[r2SCAN] Cr23C6 (No. 225), carbon-site chlorine (Cl_C), 1 out of 6: substitutional energy = 3.50 eV
[r²SCAN+rVV10] Sc5S6 (No. 12), scandium-site indium (In_Sc) (site 3 of 3), 1 out of 15: substitutional energy = 4.44 eV
[LDA] CsRbZn2P2 (No. 164), cesium-site potassium (K_Cs), 1 out of 4: substitutional energy = 0.20 eV
[MACE-MPA-0 (machine-learned potential)] MgCu2Zn10 (No. 2), copper-site gold (Au_Cu) (site 2 of 2), 1 out of 4 (remark: doubtful): substitutional energy = -0.13 eV
[r²SCAN+D3(BJ)] Zr3NbTe8 (R-3m), Al substituting for Nb, 1 in 4: substitutional energy = 0.70 eV
[HSE06] Pb6S4SeTe (No. 8), sulfur-site bromine (Br_S) (site 4 of 4), 1 out of 12 (remark: doubtful: it includes the strain energy of another functional's geometry): substitutional energy = 0.08 eV
[r²SCAN+D3(BJ)] Sn2Ge2S3Se5 (No. 156), tin-site bismuth (Bi_Sn) (next to 6 Se), 1 out of 6: substitutional energy = 1.30 eV
[r²SCAN+rVV10] NaAg3HfS4 (P-43m), Mg substituting for Na, 1 in 4: substitutional energy = 1.75 eV
[r2SCAN] MoAl5 (R-3c), Au substituting for Mo, 1 in 8: substitutional energy = 2.23 eV
[r2SCAN] anatase TiO2, titanium-site rhodium (Rh_Ti), 1 out of 10: substitutional energy = 8.73 eV
[PBEsol] Rh2Ni2AsP (No. 99), rhodium-site iridium (Ir_Rh) (next to 1 P), 1 out of 8: substitutional energy = 0.87 eV
[r²SCAN+SOC] Ag2TeI6, tellurium-site bismuth (Bi_Te) in a sheet, 1 out of 4: substitutional energy = -0.88 eV